Computed values

[r2SCAN+rVV10] orthorhombic CsMnFeS3 (C2221, #20): volumetric mass density = 3.92 g/cm3, signed distance to the hull of all other phases (positive above) = 54 meV per atom, cohesion energy = 4.11 eV per atom
[r²SCAN] cubic BiCu3Ir4O12 (Im-3, #204): volumetric mass density = 10.63 g/cm3, signed distance to the hull of all other phases (positive above) = 106 meV per atom, cohesion energy = 4.65 eV per atom, DOS(EF) = 0.20 per eV per atom
[HSE06+D3] LuOCl (Pmmn): computed Eg (direct) = 6.68 eV, volumetric mass density = 6.21 g/cm3
[r²SCAN] monoclinic FeThO3F2 (C2/c, #15): volumetric mass density = 6.17 g/cm3, signed distance to the hull of all other phases (positive above) = 118 meV per atom, cohesion energy = 5.96 eV per atom